Computed values

Q: What does r2SCAN+rVV10 give for the reaction O-Fe(iPr-amd)* + H2O → O-Fe(OH)* + HiPr-amd (co-reactant's ligand exchange; following O-H* + Fe(iPr-amd)2 → O-Fe(iPr-amd)* + HiPr-amd; the grafted Fe is bonded to one O and one OH of the surface; iPr-amd = N,N'-diisopropylacetamidinato) on α-cristobalite SiO2(101) with 4.9 single silanols per nm² (1.63 nm² cell) (remark: not checked against measurements)?
A: The adsorption energy of the reactant before it reacts (negative values mean binding) is -0.80 eV, the net reaction energy including product desorption, from separated reactants to separated products is 0.67 eV, the energy of reaction from isolated reactants to isolated products, at the best site identified is 0.31 eV, the reaction energy ΔE, separated reactants → adsorbed products (before desorption) is -1.16 eV and the desorption energy E_des (gaseous product) is 1.83 eV.